Computed values

Crystal, Space group, Case, Theory, Remark, Result
ZrNi2Al5, I4/mmm, -, r2SCAN + Boltzmann transport, this method missed its lab check, "electron mean free path in the a direction at 295 K, as the ρλ product over the electron-phonon resistivity 12.2 nm; EMFP at 295 K, ∥ c (ρλ product / phonon-limited resistivity) 13.5 nm; λe along a (current-weighted, T = 295 K) 14.0 nm; current-weighted average electronic mean free path in the c direction at 295 K 14.5 nm"
Ga1 In1 O4 Zn1, P2/m, "Au dopant on a Ga site (AuGa), cation-ordered cell, M = 0 μB at charge 0, M = 1 μB at charge -1", DD-r2SCAN + one-dimensional multiphonon theory with HSE06 coupling, "such values missed their lab check badly, and real capture can be far faster", "electron-capture cross section of the 0 charge state at 300 K, direct multiphonon process 2.6e-15 cm²"
adsorbed Si atom on the mixed Si–Ti termination of C49-type TiSi2(001), -, ideal bulk-truncated surface, GGA-PBEsol, not checked against measurements; this ideal face wouldn't be stable in equilibrium, "E_form^eff (T = 300 °C, vs. bulk crystal at exact stoichiometry) -0.41 eV"
zinc-blende GaP, -, "gallium–phosphorus divacancy (VGa–VP), lowest-energy structure taken separately for each charge", r²SCAN, not checked against measurements, "trace of the relaxation volume tensor for q = -2, EF at the VBM -21.7 Å3; Ω_rel for q = -2 with EF at the conduction-band minimum -15.5 Å3; biaxial strain coefficient of the defect formation energy ((001) plane, tensile positive), lowest value over all orientations, charge state -2, Fermi energy at the valence-band edge 109 meV/%; (dE_f/dε_∥)_max over orientations, (001) biaxial strain, tension positive, q = -2, EF = E_VBM 190 meV/%; lowest slope of formation energy vs. tensile strain among defect orientations, uniaxial stress along [110], charge -2, Fermi level at the valence band maximum 49 meV/%; maximum strain derivative of the defect formation energy over orientations, uniaxial tension along [110], charge state -2, Fermi level at the VBM 137 meV/%"
amorphous SiO2 with 4.1 OH per nm², -, "reaction O-H* + RuCpEt(CO)2 → O-Ru(C5H5)(CO)2* + C2H6 (RuCpEt(CO)2 = dicarbonyl(cyclopentadienyl)(ethyl)ruthenium) at a full inhibitor layer of (dimethylamino)trimethylsilane (bound by SiMe3(NMe2) + H* → SiC3H9* + C2H7N; 2.8 per nm²), 1.45 nm² cell, gas at 10 Pa", transition-state theory on ωB97M-V//r2SCAN+rVV10, "not checked against measurements; from a constrained structure, not a true saddle; one patch of a glass that a learned potential made; the slab has a lower form; with estimated vibrations", "common logarithm of the forward reaction rate coefficient (per second, from the adsorbed state) at 250 °C -21.2"
α-Ti, -, "Sn-vacancy complex (SnTi–VTi), in the lowest-energy configuration along its migration path", GGA-PBEsol, a rival form or path lies close; this method missed its lab check, defect relaxation volume -2.9 Å3
"α-phase Al2O3(0001) surface after hydroxylation, with an areal density of bridging OH of 15.3 nm⁻²", -, "reaction O-H* + HfCl4 → O-HfCl3* + HCl (first ligand exchange), surface cell area 1.37 nm²", HSE06-D3(BJ)//r2SCAN+rVV10, r2SCAN+rVV10 missed its lab check on barriers; other bonds change too, backward barrier from the adsorbed products 0.95 eV
Al, Fm-3m, "freestanding 3.91 nm thick membrane with (111) surface orientation, made, 17-atomic-layer-thick film", PBEsol on rescaled r2SCAN geometries, -, Fermi-level DOS per atom 0.401 states/(eV atom)
free-standing (001) slab of monoclinic (P21/c) ZrO2 with 6 cation layers, -, "substitutional NH on O sites, 2 per side per 27 Å² cell", PBEsol on r2SCAN+rVV10 geometries, not checked against measurements; sensitive to the arrangement of H, vacuum-level difference ΔE_vac between the two sides (absolute value) 0.00 eV
unsupported 6-cation-layer Hf0.5Zr0.5O2 (001) slab cleaved from the tetragonal P42/nmc phase, -, "indexing cell: 3.6 × 3.6 × 5.2 Å, cation order: alternating Hf/Zr planes, biaxial strain: -1.5%, adsorbates: none", r2SCAN+rVV10, not checked against measurements, "effective coordination number (ECN) in cation layer 1 from the surface, top and bottom averaged 4.7; effective coordination number (ECN) in cation layer 2 from the surface, top and bottom averaged 5.9; effective coordination number (ECN) in cation layer 3 from the surface, top and bottom averaged 6.3"
"initially bare NiAl(110), after adsorbing 4.3 H per nm²", -, 0.92 nm² cell, r2SCAN+rVV10, -, "average Bader charge, before surface modification, on surface Al atoms that receive 1 added H 1.51 e; mean QTAIM (Bader) atomic charge of surface Al in the modified surface, 1 added H attached 1.68 e; pre-modification average Al–Ni back-bond distance (bonds that remain unbroken) at surface Al sites that bind 1 added H 2.508 Å; avg. Al-Ni back bond length, modified surface, intact bonds, surface Al with 1 added H 2.489 Å"
unsupported (0001) nanosheet of 6 cation layers taken from the wurtzite polymorph of AlN (P6_3mc), -, "2×2 periodicity, ion pairs adsorbed at 2 per 33 Å², NH2⁻ on the positive side and H⁺ on the negative side", r2SCAN on r2SCAN+rVV10 geometries, "not checked against measurements; unsure, as the film's gap is nearly or fully closed in r2SCAN+rVV10; sensitive to the arrangement of H", vacuum level difference between the polar faces (positive minus negative) -3.75 eV
the aqueous reaction H2O + Si(OH)3(OSiF3) → SiF3(OH) + Si(OH)4, -, "undissociated molecules at 1 mol/L in pure water, no explicit solvent", ωB97M-V/C-PCM//B3LYP-D4, checked against only a few measurements, Gibbs free energy of reaction at 25 °C 0.6 kJ/mol
bare Co(0001) slab, -, "reaction Ru(EtCp)2 → C14H17Ru* + H* (by C-H scission; Ru(EtCp)2 = bis(ethylcyclopentadienyl)ruthenium), 0.84 nm² surface unit cell", optB88-vdW//r2SCAN+rVV10, r2SCAN+rVV10 missed its lab check on barriers; crowded by its periodic images; the saddle may be that of another motion, transition-state energy relative to the separated reactants -0.45 eV
"nonpolar Pbcn phase of HfO2 with 3.12% of the cations replaced by La, 3.12% by Al and 1.56% of the O atoms removed for charge neutrality", -, "fully relaxed, single Hf30LaAlO63 SQS", r²SCAN, not checked against measurements, ΔE vs. Pca2_1 26.0 meV per formula unit
gas-phase dissociative ionization e⁻ + GaMe2(OSiH3) → GaMe(OSiH3) + CH3⁺ + 2 e⁻, -, -, PBE0-D3(BJ)//ωB97X-D3(BJ), not checked against measurements, 0 K thermochemical threshold energy 13.08 eV
germanium-doped SnO2 (space group P42/mnm) with 6.25% of the tin substituted (1.7×10²¹ dopant atoms/cm³), -, "periodic neutral impurities, r2SCAN lattice of the undoped host, spin-orbit coupling neglected", HSE06 on r2SCAN geometries, this method missed its lab check, theoretical dopant-induced band-gap change ΔEg between host-derived band edges -0.196 eV
otherwise hydrogen-terminated Si(110) surface, -, "band of the Si-H stretch of SiH bonded to two Cl and Si (one mode per cell) at the reacting site after the step SiH2Cl2(g) → SiHCl2* + H* (at two bonded surface atoms (bare Si and bare Si)), 1.3 nm² supercell", rev-vdW-DF2, not checked against measurements; the product may have lower forms, "integrated IR absorption intensity per cell, polarised along the surface normal 0.0 km/mol"
gas-phase reaction GeH3(NEt2) → GeH3(NHEt) + C2H4, -, -, r2SCAN-D4//PBE0-D3(BJ), not checked against measurements, single-step barrier height in enthalpy at 298 K 253.6 kJ/mol
Al1 B1 W1, Cmcm, -, HSE06, not checked against measurements, "ballistic-limit conductance per cross-sectional area, current crossing the (001) plane 0.300 ×10¹⁵ S/m²; ballistic-limit conductance per cross-sectional area, current crossing the (100) plane 0.427 ×10¹⁵ S/m²; ballistic-limit conductance per cross-sectional area, current crossing the (010) plane 0.172 ×10¹⁵ S/m²; ballistic-limit conductance per cross-sectional area, current crossing the (110) plane 0.418 ×10¹⁵ S/m²; ballistic-limit conductance per cross-sectional area, current crossing the (101) plane 0.362 ×10¹⁵ S/m²; ballistic-limit conductance per cross-sectional area, current crossing the (011) plane 0.295 ×10¹⁵ S/m²"
Langmuir–Hinshelwood reaction of TaBr2* with H* yielding TaBr* and HBr* on N-terminated epsilon-TaN(10-11), -, -, r2SCAN+rVV10//rev-vdW-DF2, this method puts whole depositions too far uphill, reaction energy with each species adsorbed separately 2.54 eV
Ca1 F2, Fm-3m, "mode I cleavage on (110), fluorite phase, cleavage across a 1.92 Å interlayer gap, exposing calcium and fluorine on each face", PBEsol on rescaled r2SCAN geometries, not checked against measurements, "relaxed work of separation W_sep in the 1×1 surface cell (both surfaces combined) 1.306 J/m2; ideal work of separation W_sep to create two unrelaxed surfaces 1.567 J/m2; ideal cleavage strength (rigid separation, estimated at the opening where the r2SCAN stress peaks) 11.2 GPa"
Cu substituting for Al at the (211) twin boundary in θ-CuAl2, -, with 1.36 solute atoms per square nanometre, LAK + Landauer transport, the same calculation in r2SCAN missed its lab check on pure metals' clean boundaries; may include another fault beside the boundary; may not be converged, increase in resistance-area product over the clean boundary 0.084 fΩ m²; ASR (area-specific resistance) 1.03 fΩ m²; mean electron reflectance 49.0 %; areal Landauer conductance 0.4751 ×10¹⁵ S/m²
C, Fd-3m, substitutional Be dopant (BeC), DD-RSH-CAM, -, highest stable charge state 1 e; q_min (lowest stable charge state) -2 e
the gas-phase dissociation Sc(OH)2⁻ → Sc(OH) + OH⁻, -, -, ωB97M-V//ωB97X-D3(BJ), not checked against measurements; spin-contaminated, D(0 K) 3.98 eV
reaction hfac* → CHC(CF3)O* + CF3CO* on Rh(211), -, hfac: hexafluoroacetylacetonate, harmonic transition-state theory on r2SCAN+rVV10//rev-vdW-DF2, the same calculation in rev-vdW-DF2 missed its lab check on barriers; the slab's lower magnetic state isn't used, "log10 k_fwd (s⁻¹) at 200 °C 4.2; log10 k_fwd (s⁻¹) at 300 °C 5.9; log10 k_fwd (s⁻¹) at 400 °C 7.1; log10(k_rev/s⁻¹) at 300 °C, per site at unit coverages 4.7"
oxygen interstitial (O_i) in a-In-Ga-Zn-O with In:Ga:Zn = 4:1:1, -, "at a site where it rests at charge 0 as a peroxide ion, with O bonded to In at 2.21 Å, In at 2.24 Å, and O bonded to In at 2.16 Å, In at 2.19 Å, In at 2.36 Å, Fermi level at the conduction band minimum, against ½O2", HSE06, "a learned potential made the glass; not checked against measurements, and a related check on crystals missed; a single hole may be bound too weakly; one site in one model; includes a lasting rearrangement of the glass", energy of formation for charge state -1 0.57 eV
the aqueous reaction HBr + Al(OH)2(SbH2)(H2O) → AlBr(OH)2(H2O) + SbH3, -, "undissociated molecules at 1 mol/L in pure water, no explicit solvent", DLPNO-CCSD(T)/CBS//B3LYP-D4 plus ωB97M-V/SMD solvation, checked against only a few measurements, Gibbs free energy of reaction at 25 °C -120.6 kJ/mol
tetragonal P42/nmc Hf0.5Zr0.5O2 co-doped with V on 6.25% of cation sites and N on 3.12% of anion sites, -, "fully relaxed, single Hf15Zr15V2O62N2 SQS", GGA-PBEsol, not checked against measurements, shortest pseudocubic lattice parameter 5.050 Å; length of the middle pseudocubic axis 5.058 Å; longest pseudocubic lattice parameter 5.191 Å
3C-SiC, -, "Ni dopant on a C site (NiC), q = +2, Ni displaced from the lattice site on relaxation, similar to a vacancy–interstitial complex, without phonon–carrier scattering", HSE06 (partly with r2SCAN force constants) + T-matrix and Boltzmann transport, "the same calculation in r2SCAN missed its lab check on dopants that give free carriers; the defect's scattering is probably a little low; may not be converged in the phonon mesh; rough, as it's largely extrapolated to long waves; from a small supercell, whose images affect the defect strongly", κ_lat(300 K) at a defect concentration of 1×10²¹ cm⁻³ 64.4 W/(m K)
(110)-oriented Si with a HfO2/SiO2 stack on top, -, "Si dangling bond (backed by three Si, a centre of the Pb family) near the interface, 0.9 Å deep in Si, interface 1, top SiO2/Si(110) interface", TASK, one site in one model; the same calculation in HSE06 failed its lab check, +1/0 trap level above the silicon valence band edge 0.13 eV
a-Si3N4 with 4.3 NH2/nm² and 4.3 NH/nm², -, "benzotriazole adsorbed, 1.16 nm² surface unit cell", ωB97M-V//r2SCAN+rVV10, not checked against measurements; one patch of a glass that a learned potential made; the slab has a lower form, molecular ΔE_ads (negative for binding) -1.14 eV